Simulation summary

r2SCAN run on Mg6In5Ga in C2/m finished: per-atom electron population of the occupied In(5s) states = 1.5, centroid of the occupied In 5s PDOS (EF = 0) = -5.15 eV, per-atom electron population of the occupied In(5p) states = 2.6, centroid of the occupied In 5p PDOS (EF = 0) = -2.91 eV, per-atom electron population of the occupied Ga(4s) states = 1.6, centroid of the occupied Ga 4s PDOS (EF = 0) = -5.58 eV
r2SCAN run on Ce6PuCoSn2 in Fm-3m finished: per-atom electron population of the occupied Pu(5f) states = 6.0, centroid of the occupied Pu 5f PDOS (EF = 0) = -0.72 eV, per-atom electron population of the occupied Co(3d) states = 7.8, centroid of the occupied Co 3d PDOS (EF = 0) = -2.11 eV, per-atom electron population of the occupied Sn(5s) states = 1.4, centroid of the occupied Sn 5s PDOS (EF = 0) = -6.76 eV
r2SCAN run on Pd4Cu3In in P4/mmm finished: per-atom electron population of the occupied Pd(4d) states = 9.4, centroid of the occupied Pd 4d PDOS (EF = 0) = -2.94 eV, per-atom electron population of the occupied Cu(3d) states = 9.8, centroid of the occupied Cu 3d PDOS (EF = 0) = -2.22 eV, per-atom electron population of the occupied In(5s) states = 1.2, centroid of the occupied In 5s PDOS (EF = 0) = -6.44 eV
r2SCAN run on Co2Ni6Cu3 in R-3m finished: per-atom electron population of the occupied Co(3d) states = 7.7, centroid of the occupied Co 3d PDOS (EF = 0) = -3.00 eV, per-atom electron population of the occupied Ni(3d) states = 8.8, centroid of the occupied Ni 3d PDOS (EF = 0) = -2.14 eV, per-atom electron population of the occupied Cu(3d) states = 9.8, centroid of the occupied Cu 3d PDOS (EF = 0) = -3.05 eV
r2SCAN run on YScNi2Si4 in Amm2 finished: per-atom electron population of the occupied Si(3p) states = 3.0, centroid of the occupied Si 3p PDOS (EF = 0) = -4.00 eV
r2SCAN run on ordered LiHg0.5Zn0.5F4 in C2/m finished: per-atom electron population of the occupied Hg(5d) states = 9.4, centroid of the occupied Hg 5d PDOS (EF = 0) = -5.70 eV, per-atom electron population of the occupied Zn(3d) states = 9.7, centroid of the occupied Zn 3d PDOS (EF = 0) = -4.55 eV, per-atom electron population of the occupied F(2p) states = 5.7, centroid of the occupied F 2p PDOS (EF = 0) = -2.55 eV
r2SCAN+rVV10 run on InGaTe in P3m1 finished: per-atom electron population of the occupied In(5s) states = 1.4, centroid of the occupied In 5s PDOS (EF = 0) = -4.86 eV, per-atom electron population of the occupied In(5p) states = 1.5, per-atom electron population of the occupied Ga(4s) states = 1.4, centroid of the occupied Ga 4s PDOS (EF = 0) = -5.77 eV, per-atom electron population of the occupied Ga(4p) states = 1.8
r2SCAN run on Ag4Zn3Al in I4/mmm finished: per-atom electron population of the occupied Ag(4d) states = 9.8, centroid of the occupied Ag 4d PDOS (EF = 0) = -5.63 eV, per-atom electron population of the occupied Zn(3d) states = 10, centroid of the occupied Zn 3d PDOS (EF = 0) = -7.94 eV, per-atom electron population of the occupied Al(3p) states = 3.0, centroid of the occupied Al 3p PDOS (EF = 0) = -3.70 eV
r2SCAN+rVV10 run on Tl2PbMgBr6 in P2_1/c finished: per-atom electron population of the occupied Tl(6s) states = 2.0, occupied Tl 6s band center relative to the valence band maximum = -3.26 eV, per-atom electron population of the occupied Tl(6p) states = 0.8, per-atom electron population of the occupied Pb(6s) states = 2.0, occupied Pb 6s band center relative to the valence band maximum = -6.46 eV, per-atom electron population of the occupied Pb(6p) states = 1.3
r2SCAN+rVV10 run on RbCaScCl6 in P-31c finished: per-atom electron population of the occupied Rb(4p) states = 6.0, occupied Rb 4p band center relative to the valence band maximum = -7.97 eV, per-atom electron population of the occupied Sc(3d) states = 1.5, per-atom electron population of the occupied Cl(3p) states = 5.6, occupied Cl 3p band center relative to the valence band maximum = -0.96 eV
r2SCAN run on BaCu2InS4 in I-42m finished: per-atom electron population of the occupied Ba(5p) states = 6.0, centroid of the occupied Ba 5p PDOS (EF = 0) = -12.24 eV, per-atom electron population of the occupied Cu(3d) states = 9.7, centroid of the occupied Cu 3d PDOS (EF = 0) = -2.20 eV, per-atom electron population of the occupied In(5s) states = 1.0, centroid of the occupied In 5s PDOS (EF = 0) = -6.89 eV
r2SCAN run on Ag4Au7Ga in P-1 finished: per-atom electron population of the occupied Ag(4d) states = 9.9, centroid of the occupied Ag 4d PDOS (EF = 0) = -4.48 eV, per-atom electron population of the occupied Au(5d) states = 9.7, centroid of the occupied Au 5d PDOS (EF = 0) = -4.41 eV, per-atom electron population of the occupied Ga(4s) states = 1.5, centroid of the occupied Ga 4s PDOS (EF = 0) = -6.28 eV
r2SCAN+rVV10 run on AuGa4Se7 in Pmn2_1 finished: per-atom electron population of the occupied Au(5d) states = 9.6, centroid of the occupied Au 5d PDOS (EF = 0) = -3.19 eV, per-atom electron population of the occupied Ga(4s) states = 1.0, centroid of the occupied Ga 4s PDOS (EF = 0) = -7.25 eV, per-atom electron population of the occupied Ga(4p) states = 1.7, per-atom electron population of the occupied Se(4p) states = 4.4
r2SCAN run on Li3Pd2Ga3 in R3m finished: per-atom electron population of the occupied Pd(4d) states = 9.3, centroid of the occupied Pd 4d PDOS (EF = 0) = -3.62 eV, per-atom electron population of the occupied Ga(4s) states = 1.2, centroid of the occupied Ga 4s PDOS (EF = 0) = -6.71 eV, per-atom electron population of the occupied Ga(4p) states = 2.4, centroid of the occupied Ga 4p PDOS (EF = 0) = -3.06 eV
r2SCAN+rVV10 run on TlInICl in R3m finished: per-atom electron population of the occupied I(5p) states = 5.2, occupied I 5p band center relative to the valence band maximum = -2.48 eV, per-atom electron population of the occupied Cl(3p) states = 5.4, occupied Cl 3p band center relative to the valence band maximum = -3.31 eV
r2SCAN run on Y6SnGe2S3 in C2/m finished: per-atom electron population of the occupied Y(4d) states = 2.0, centroid of the occupied Y 4d PDOS (EF = 0) = -2.75 eV, per-atom electron population of the occupied Sn(5s) states = 1.3, centroid of the occupied Sn 5s PDOS (EF = 0) = -7.16 eV, per-atom electron population of the occupied Sn(5p) states = 3.1, centroid of the occupied Sn 5p PDOS (EF = 0) = -1.50 eV
r2SCAN run on ScZr4Rh in C2/m finished: per-atom electron population of the occupied Sc(3d) states = 1.7, centroid of the occupied Sc 3d PDOS (EF = 0) = -1.43 eV, per-atom electron population of the occupied Zr(4d) states = 3.1, centroid of the occupied Zr 4d PDOS (EF = 0) = -1.66 eV, per-atom electron population of the occupied Rh(4d) states = 8.3, centroid of the occupied Rh 4d PDOS (EF = 0) = -3.14 eV
r2SCAN run on Mg8NiAu2 in C2/m finished: per-atom electron population of the occupied Ni(3d) states = 9.2, centroid of the occupied Ni 3d PDOS (EF = 0) = -1.49 eV, per-atom electron population of the occupied Au(5d) states = 9.8, centroid of the occupied Au 5d PDOS (EF = 0) = -5.25 eV
r2SCAN run on Mg8Ga2Sn in C2/m finished: per-atom electron population of the occupied Sn(5p) states = 4.3, centroid of the occupied Sn 5p PDOS (EF = 0) = -2.85 eV
r2SCAN run on Ba4Ru3TaO12 in R-3m finished: per-atom electron population of the occupied Ba(5p) states = 5.9, occupied Ba 5p band center relative to the valence band maximum = -12.47 eV, per-atom electron population of the occupied Ru(4d) states = 6.0, occupied Ru 4d band center relative to the valence band maximum = -3.58 eV, per-atom electron population of the occupied Ta(5d) states = 2.4, occupied Ta 5d band center relative to the valence band maximum = -5.41 eV
r2SCAN+rVV10 run on Cs3NbSe4 in Pnma finished: per-atom electron population of the occupied Cs(5p) states = 6.0, occupied Cs 5p band center relative to the valence band maximum = -7.67 eV, per-atom electron population of the occupied Nb(4d) states = 3.9, per-atom electron population of the occupied Se(4p) states = 4.8, occupied Se 4p band center relative to the valence band maximum = -1.19 eV
r2SCAN+U+rVV10 run on Fe2O(SO4)2·7H2O in P-1 finished: per-atom electron population of the occupied Fe(3d) states = 5.6, occupied Fe 3d band center relative to the valence band maximum = -5.43 eV, per-atom electron population of the occupied H(1s) states = 0.4, occupied H 1s band center relative to the valence band maximum = -6.78 eV, per-atom electron population of the occupied S(3p) states = 1.2, occupied S 3p band center relative to the valence band maximum = -6.14 eV
r2SCAN run on Ni2CoGa in C2/m finished: per-atom electron population of the occupied Ni(3d) states = 8.9, centroid of the occupied Ni 3d PDOS (EF = 0) = -2.09 eV, per-atom electron population of the occupied Co(3d) states = 7.8, centroid of the occupied Co 3d PDOS (EF = 0) = -2.70 eV, per-atom electron population of the occupied Ga(4s) states = 1.3, centroid of the occupied Ga 4s PDOS (EF = 0) = -7.79 eV
r2SCAN+rVV10 run on Ba4GeI3 in P2/c finished: per-atom electron population of the occupied I(5p) states = 5.7, centroid of the occupied I 5p PDOS (EF = 0) = -5.47 eV
r2SCAN run on SrScAu2 in P4/mmm finished: per-atom electron population of the occupied Sc(3d) states = 1.9, centroid of the occupied Sc 3d PDOS (EF = 0) = -2.37 eV, per-atom electron population of the occupied Au(5d) states = 9.7, centroid of the occupied Au 5d PDOS (EF = 0) = -4.95 eV
r2SCAN run on potassium cyanide in Pmmn finished: per-atom electron population of the occupied K(3p) states = 6.0, occupied K 3p band center relative to the valence band maximum = -10.96 eV, per-atom electron population of the occupied C(2p) states = 2.5, occupied C 2p band center relative to the valence band maximum = -1.21 eV, per-atom electron population of the occupied N(2p) states = 3.7, occupied N 2p band center relative to the valence band maximum = -1.89 eV
r2SCAN run on Cs2RbK2ReO6 in C2/m finished: per-atom electron population of the occupied Cs(5p) states = 5.9, occupied Cs 5p band center relative to the valence band maximum = -7.84 eV, per-atom electron population of the occupied Rb(4p) states = 5.9, occupied Rb 4p band center relative to the valence band maximum = -10.52 eV, per-atom electron population of the occupied K(3p) states = 6.0, occupied K 3p band center relative to the valence band maximum = -12.29 eV
r2SCAN run on BaRhZn2Ge in P4/mmm finished: per-atom electron population of the occupied Ba(5p) states = 6.0, centroid of the occupied Ba 5p PDOS (EF = 0) = -14.01 eV, per-atom electron population of the occupied Rh(4d) states = 8.7, centroid of the occupied Rh 4d PDOS (EF = 0) = -3.24 eV, per-atom electron population of the occupied Zn(3d) states = 10, centroid of the occupied Zn 3d PDOS (EF = 0) = -7.43 eV
r2SCAN+rVV10 run on AgSCl in Cm finished: per-atom electron population of the occupied Ag(4d) states = 9.7, occupied Ag 4d band center relative to the valence band maximum = -3.60 eV, per-atom electron population of the occupied S(3p) states = 4.2, occupied S 3p band center relative to the valence band maximum = -3.90 eV, per-atom electron population of the occupied Cl(3p) states = 5.6, occupied Cl 3p band center relative to the valence band maximum = -2.77 eV
r2SCAN run on VNi9Sb2 in P4/mmm finished: per-atom electron population of the occupied Sb(5p) states = 3.6, centroid of the occupied Sb 5p PDOS (EF = 0) = -5.43 eV
r2SCAN+rVV10 run on CsRbTl2Cl4 in P2/m finished: per-atom electron population of the occupied Tl(6p) states = 0.7, per-atom electron population of the occupied Cl(3p) states = 5.6, occupied Cl 3p band center relative to the valence band maximum = -1.56 eV
r2SCAN+rVV10 run on C4H6CdClN2O4P in P-1 finished: per-atom electron population of the occupied Cl(3p) states = 5.7, occupied Cl 3p band center relative to the valence band maximum = -1.06 eV